Computed values

r²SCAN+rVV10 predicts that the interface between Au(111) and SrF2(110) has an equilibrium interface separation deq of 2.87 Å.

r²SCAN+rVV10 gives the interface between Rh(001) and tetragonal zirconia-structured HfO2(101) an equilibrium interface separation deq of 1.63 Å.

r²SCAN+rVV10 with HSE06 band edges gives I4/mmm CaO2(001) on P4/nmm PbClF(001) a valence band offset of CaO2 with respect to PbClF of 1.57 eV.

r²SCAN with HSE06 band edges predicts that a RhTe contact on ZnO(000-1) (remark: this method failed its lab check) has an n-type SBH of 1.14 eV and a p-type SBH of 1.36 eV.

r²SCAN+rVV10 with HSE06 band edges gives R-3m PtCoO2(0001) on Pnma GdGaO3(001) (remark: this method failed a lab check: a barrier's change between two metals on one substrate; 4f levels left out) an n-type SBH of 3.37 eV and a p-type SBH of 2.45 eV.

r²SCAN+rVV10 predicts that a film of MgMoN2(10-12) on orthorhombic SrZrO3(010) has a work of interfacial separation of 1.87 J/m2, a d_min (film–substrate) of 2.02 Å and an interface dipole potential of 1.24 eV.

HSE06+SOC gives a CdS1−xSex (x = 0.5)/CdSe1−xTex (x = 0.3125) heterostructure, pseudomorphic on GaSb(001) a conduction band offset of CdSe0.6875Te0.3125 with respect to CdS0.5Se0.5 of 0.071 eV, a valence band offset of CdS0.5Se0.5 with respect to CdSe0.6875Te0.3125 of -0.595 eV, a calculated band gap Eg of CdS0.5Se0.5 of 1.612 eV and a calculated band gap Eg of CdSe0.6875Te0.3125 of 1.088 eV.

r²SCAN+rVV10 gives the interface between CuPd(110) and anatase-structured TiO2(001) (remark: this method failed a lab check: a work of adhesion's change between two substrates) a work of separation (WoS) of 1.26 J/m2, a work of adhesion Wad (at most 2γ_metal) of 1.26 J/m2 and a Young's contact angle of 111 °.

r²SCAN with HSE06 band edges predicts that a Ni5Ga3 contact on 3C-SiC(100) (remark: this method failed its lab check) has an n-type SBH of 0.73 eV and a p-type SBH of 1.49 eV.

r²SCAN+rVV10 predicts that a film of ZnSiAs2(100) on AlAs(100), coincidence cell 2 has a closest approach of atoms across the junction of 2.41 Å.

r²SCAN+rVV10 gives P63/mmc Ti3Al(10-10) on Pnma Co2Si(001) a work of interfacial separation of 4.37 J/m2, a d_min (film–substrate) of 2.31 Å and a contact potential difference Φ(Ti3Al) − Φ(Co2Si) of -0.62 eV.

r²SCAN+rVV10 gives the interface between CuZn(110) and O-ended PtCoO2(0001) an equilibrium interface separation deq of 1.92 Å.

r²SCAN+rVV10 predicts that the interface between Os(0001) and ZnO(10−10) has an equilibrium interface separation deq of 2.20 Å.

r²SCAN+rVV10 predicts that a bilayer of LuSe3 has an out-of-plane interlayer stiffness of 64.7 GPa/nm, an interlayer sliding stiffness of 15.1 GPa/nm and an interlayer gap measured between outermost atom centers of 3.530 Å.

r²SCAN+rVV10 predicts that P63/mmc Ti2AlN(0001) on Ibam SiS2(100) has a d_min (film–substrate) of 2.28 Å and an interface dipole potential of -0.20 eV.

HSE06+SOC gives an In0.125Ga0.875As0.5625Sb0.4375/In0.1875Al0.3125Ga0.5As heterostructure, pseudomorphic on AlAs0.6875Sb0.3125(001) a conduction band offset of In0.1875Al0.3125Ga0.5As with respect to In0.125Ga0.875As0.5625Sb0.4375 of 0.093 eV, a valence band offset of In0.125Ga0.875As0.5625Sb0.4375 with respect to In0.1875Al0.3125Ga0.5As of 0.555 eV, a calculated band gap Eg of In0.125Ga0.875As0.5625Sb0.4375 of 0.653 eV and a calculated band gap Eg of In0.1875Al0.3125Ga0.5As of 1.301 eV.